Task: estimate the HSE result for tetragonal RbBF4 (rubidium tetrafluoroborate) [I-4].
Answer: computed bandgap energy 10.30 eV

As measured, Fe3C (cementite, Pnma) has a density of 7.66 g/cm³.
Task: estimate the r²SCAN result for Fe3C [P6322].
Answer: density ρ 7.33 g/cc, energy relative to competing phases 149 meV per atom, cohesive energy per atom 5.25 eV atom⁻¹ and electronic density of states at the Fermi level N(E_F) 0.57 per eV per atom

Task: estimate the r²SCAN result for tetragonal Na2Hf2As2O [I4/mmm].
Answer: computed bandgap energy 0.00 eV

Q: What does GGA-PBE give for tetragonal Fe2Ir2Al [I4/mmm]?
A: The atomic volume is 13.4 Å^3/atom.

Q: What does r²SCAN+U give for triclinic Na3Fe6O10 [P1]?
A: The maximum on-site magnetic moment is 3.99 μ_B, the spontaneous magnetization is 1.19 T and the energy of the lowest non-ferromagnetic order relative to the ferromagnetic state is -27 meV per magnetic atom.

Task: estimate the r²SCAN+U result for FeAlNbO6 [P1].
Answer: maximum on-site magnetic moment 3.40 μ_B, spontaneous magnetization 0.47 T and energy of the lowest non-ferromagnetic order relative to the ferromagnetic state 3 meV per magnetic atom

Task: estimate the r²SCAN+rVV10 result for orthorhombic SiS2 [Ibam].
Answer: magnetic moment 0.00 Bohr magnetons per atom

Task: estimate the GGA-PBE result for cubic LuUAl4 [F-43m].
Answer: magnetic moment 0.00 Bohr magnetons per atom

Q: What does r²SCAN give for orthorhombic LaGdNiAu [Amm2]?
A: The ΔH_f is -0.55 eV atom⁻¹.

Task: estimate the HSE06 under pressure (with r²SCAN+rVV10's cells and pressures) result for rocksalt calcium selenide [Fm-3m].
Answer: volume deformation potential a_V of the smallest direct HSE06 gap 1.55 eV

Task: estimate the r²SCAN+rVV10 result for cubic CsSnF3 (cesium tin fluoride) [P213].
Answer: ΔH_f -2.66 eV atom⁻¹

Q: What does r²SCAN give for hexagonal Ta2CN [P63/mmc]?
A: The ΔH_f is -0.96 eV atom⁻¹.

Q: What does r²SCAN give for cubic Sc3TiNi2 [Fd-3m]?
A: The density ρ is 4.80 g/cc, the energy relative to competing phases is -14 meV per atom, the cohesive energy per atom is 4.71 eV atom⁻¹ and the electronic density of states at the Fermi level N(E_F) is 0.63 per eV per atom.

Q: What does r²SCAN give for tetragonal HfNi2Si3 [I4/mmm]?
A: The atomic volume is 13.8 Å^3/atom.

Q: What does r²SCAN give for rhombohedral NaAlS2 [R-3m]?
A: The ΔH_f is -1.38 eV atom⁻¹.

Q: What does r²SCAN give for rhombohedral CrBN2 [R-3m]?
A: The density ρ is 3.83 g/cc and the cohesive energy per atom is 5.61 eV atom⁻¹.

When HfF4 (ZrF4 type, C2/c) is measured, the formation enthalpy is -1930 kJ/mol.
Task: estimate the GGA-PBE result for tetragonal HfF4 (hafnium tetrafluoride) [I4/mmm].
Answer: ΔH_f -3.63 eV atom⁻¹

Task: estimate the r²SCAN result for monoclinic NaTiOF3 [Cc].
Answer: atomic volume 13.2 Å^3/atom

Task: estimate the GGA-PBE result for hexagonal Pt2Al [P-62m].
Answer: magnetic moment 0.00 Bohr magnetons per atom

Task: estimate the r²SCAN0 result for CsCaAlF6 [F-43m].
Answer: atomic volume 15.7 Å^3/atom

Q: What does r²SCAN+rVV10 give for CsPaSe3 [Pnma]?
A: The atomic volume is 34.3 Å^3/atom.

Task: estimate the the RPA on formation and cohesion (on PBEsol's orbitals) result for rhombohedral AgCu3S5 [R3m].
Answer: ΔE_f^RPA -0.12 eV atom⁻¹ and atomisation energy per atom within the random phase approximation (RPA) 2.99 eV atom⁻¹

Q: What does r²SCAN+U give for Cs2Ba2V3F12 [R-3m]?
A: The atomic volume is 16.6 Å^3/atom.

Q: What does r²SCAN give for monoclinic VSO4·H2O [C2/c]?
A: The computed lowest direct bandgap is 2.66 eV.